- ordered Sn0.75Ge0.75Si0.5C (No. 1): GGA-PBEsol formation enthalpy 0.53 eV/atom
- RbInPo (Cmcm), (110) surface, 8.9 Å film: r²SCAN nearest-neighbor distance averaged over all atoms 3.132 Å, slab thickness between the outermost nuclei 7.192 Å, shortest nearest-neighbor distance 2.825 Å
- SnAg2Te3 (No. 9), selenium substituting for tellurium (site 3 of 3), sublattice concentration 1/18: vdW-DF3-opt2 (remark: doubtful: it includes the strain energy of another functional's geometry) ΔE_sub -0.20 eV
- Zn3AuCa(110) surface (No. 63), film 10.2 angstroms in thickness: LDA work function φ 3.61 eV
- BiMgS2Br (No. 12): GGA-PBEsol bulk modulus 44 GPa
- FrAt(110) surface (No. 221), film 6.6 angstroms in thickness: r²SCAN calculated VBM–CBM gap 3.26 eV
- CsK2Br3 (P-3m1), S substituting for Br (next to 6 K), 1 in 12: vdW-DF-cx (remark: doubtful: it includes the strain energy of another functional's geometry) ΔE_sub 3.17 eV
- MnCoGe (P31m), neutral Co vacancy, 27-atom cell: HSE density of states N(E) averaged over approximately E_F ± 0.4 eV 0.192 states/eV per atom, spin polarisation near the Fermi level 32.96 %, net spin magnetic moment per cell 41.02 μB, largest on-site spin moment 3.839 μB
- GaAuTe3(010) surface (No. 2), film 6.4 angstroms in thickness: BLYP E_vac − E_CBM 3.90 eV
- Au2GeSb (No. 166): HSE density of states N(E) averaged over approximately E_F ± 0.4 eV 0.389 states/eV per atom
- NaAgMnTe2 (P3m1), As substituting for Te (next to 1 Ag and 3 Mn), 1 in 12: PBEsol+DMFT (remark: not the ground state) max. long-lived d moment (PM state) 4.803 μB, maximum equal-time d-shell moment 4.824 μB
- ordered ZnS0.5Se0.25Te0.25 (No. 115), phosphorus substituting for sulfur, sublattice concentration 1/8: vdW-DF2 (remark: doubtful: it includes the strain energy of another functional's geometry) ΔE_sub 1.76 eV
- Ti15In6Bi2As (Fmmm): HSE12 density of states N(E) averaged over approximately E_F ± 0.4 eV 0.433 states/eV per atom
- TeSe2 (No. 5): r2SCAN+D3(BJ) cell length a 7.646 Å, unit-cell parameter b 4.272 Å, length of lattice vector c 5.329 Å
- CuAuYMg, (110)-cut slab, approximately 7 Å thick: GGA-PBEsol cell length a 4.748 Å, unit-cell parameter b 6.715 Å, nearest-neighbor distance averaged over all atoms 2.809 Å, vertical height h between the lowest and highest atoms 4.869 Å
- V2AgO6 (P-1), (100) surface, 10.4 Å film: TASK largest on-site spin moment 0.459 μB